Computed values

crystal & symmetry & method & remark & result & measured \\
\hline
C$_{19}$H$_{14}$O$_{2}$ & P-1 & r2SCAN+rVV10 & - & CBM effective mass 2.10 m0 & - \\
Zr4Ta3 & I4/mmm & DFT (r2SCAN) & - & E$_{form}$ 0.14 eV per atom & - \\
W$_{5}$Nb$_{6}$Ta & Immm & DFT (r2SCAN) & - & interband imaginary permittivity ε″ at 3 eV 20; interband imaginary permittivity ε″ at 5 eV 23 & - \\
PdSO$_{4}$ & P4$_{2}$/m & DFT (r2SCAN) & - & ⟨q$_{Bader}$⟩(Pd) 1.05 e; ⟨q$_{Bader}$⟩(S) 4.05 e; ⟨q$_{Bader}$⟩(O) -1.27 e & - \\
Pd$_{6}$CoFe & P4/mmm & DFT (r2SCAN) & - & nearest-neighbour Co–Pd distance 2.71 Å; nearest-neighbour Fe–Pd distance 2.71 Å; distance between nearest palladium atoms 2.71 Å & - \\
andremeyerite Fe$_{2}$BaSi$_{2}$O$_{7}$ & - & r2SCAN+U shifted to the HSE06 gap & - & refractive index at 589 nm in a direction 40° from the a axis 1.77; refractive index n along [010] at λ = 589 nm 1.79; principal index of refraction at λ = 589 nm with vibration direction 11° from c 1.79 & refractive index 1.76 (andremeyerite, single crystal, at 589 nm, greatest principal value, natural crystal, minor Mn and Mg) \\
Ru$_{2}$NiTlO$_{8}$ & C2/m & hybrid DFT (HSE06) & - & largest sphere-integrated Ni moment magnitude 1.63 μB; largest sphere-integrated Ru moment magnitude 0.60 μB; largest sphere-integrated O moment magnitude 0.17 μB & - \\
RbErCdBr6 & P-31c & r2SCAN+rVV10 shifted to the HSE06 gap & 4f levels left out & direct-transition absorption onset at α = 1 × 10⁴ cm⁻¹ 4.75 eV; theoretical optical absorption onset relative to E$_{g}$ 0.06 eV; direct-transition absorption onset at α = 10 × 10⁴ cm⁻¹ 5.10 eV; direct optical absorption coefficient α at λ = 589 nm 0.00 per μm; ideal solar cell efficiency for a 0.5 μm thick absorber with direct absorption only 0.0 % & - \\
Cd$_{3}$O$_{2}$S & Cc & DFT (r2SCAN) & - & conduction-band density-of-states effective mass 0.094 m0; effective density of states in the conduction band at room temperature 7.2e+17 cm^-3; CB1–CB2 separation 3.18 eV; m$_{h}$* 1.1 m0; hole density-of-states effective mass 1.6 m0; N$_{v}$ at room temperature 4.9e+19 cm^-3 & - \\
FrH$_{2}$Cl$_{3}$ & C2/c & r2SCAN+rVV10 & - & effective mass m$_{n}$* for electrons 10° away from the a axis 0.36 m0; electron m* (∥ b) 0.38 m0; electron effective mass at 10° from the normal to the ab plane 0.42 m0 & - \\
CsKTiSeS2 & C2/m & r2SCAN+rVV10 & - & nearest-neighbour Ti–S distance 2.19 Å; nearest-neighbour Ti–Se distance 2.34 Å; nearest-neighbour K–S distance 3.19 Å; nearest-neighbour Cs–S distance 3.51 Å & - \\
Al$_{4}$Rh$_{2}$LaSr & Amm2 & DFT (r2SCAN) & - & maximum ρλ over the transport axes 24.6 ×10⁻¹⁶ Ω m² & - \\
BiSnSc$_{4}$N & Cmcm & DFT (r2SCAN) & - & maximum ρλ over the transport axes 43.1 ×10⁻¹⁶ Ω m²; transport spin polarization 32 % & - \\
olivine-type YNaGeO$_{4}$ & - & DFT (r2SCAN) & - & V$_{zz}$(Na) 1.23 ×10²¹ V/m²; Na quadrupolar asymmetry parameter η$_{Q}$ 0.36; absolute value of the nuclear quadrupole coupling constant of sodium 3.10 MHz; highest pure quadrupole resonance frequency of sodium 1.58 MHz; V$_{zz}$(Y) 7.58 ×10²¹ V/m²; Y quadrupolar asymmetry parameter η$_{Q}$ 0.52 & - \\
Pd$_{4}$VNb & C2/m & DFT (r2SCAN) & - & Nb 4d projected DOS at the Fermi level (states/eV per Nb atom) 0.77; V 3d projected DOS at the Fermi level (states/eV per V atom) 0.98; Pd 4d projected DOS at the Fermi level (states/eV per Pd atom) 0.20 & - \\
La$_{2}$CuSe$_{4}$O$_{12}$ & P2$_{1}$/c & r2SCAN+U & - & V$_{zz}$(La) 8.92 ×10²¹ V/m²; La quadrupolar asymmetry parameter η$_{Q}$ 0.32; absolute value of the nuclear quadrupole coupling constant of lanthanum 44.4 MHz; highest pure quadrupole resonance frequency of lanthanum 9.42 MHz; V$_{zz}$(Cu) -8.54 ×10²¹ V/m²; Cu quadrupolar asymmetry parameter η$_{Q}$ 0.12 & - \\